First-principles data

Calculations on the reaction MoF6 → MoF5* + F* on TiN(111), with a full layer of NH in the places of the next N (0.93 nm² cell, gas at 10 Pa) with transition-state theory on optB88-vdW//r2SCAN+rVV10 (remark: r2SCAN+rVV10 missed its lab check on sticking probabilities; a structure isn't fully relaxed) yield a log10 of the rate constant of the reverse reaction in s⁻¹ at 250 °C of 3.4.

With transition-state theory on rev-vdW-DF2//r2SCAN+rVV10, we obtain for the reaction Hf(NMe2)4 → C8H23HfN4* + H* (by C-H scission; Hf(NMe2)4 = tetrakis(dimethylamido)hafnium) at a full inhibitor layer of (dimethylamino)trimethylsilane (bound by SiMe3(NMe2) → SiC5H14N* + ½ H2; 2.2 per nm²), less one molecule per cell, on clean Ru(10-10) (cell footprint 0.92 nm², gas pressure set to 10 Pa) (remark: not checked against measurements; its electronic state is in doubt; r2SCAN+rVV10's magnetism here may be an artefact; with estimated vibrations) a log10 of the rate constant of the reverse reaction in s⁻¹ at 250 °C of 4.4 and a base-10 logarithm of the reactive sticking coefficient, 250 °C of -4.1.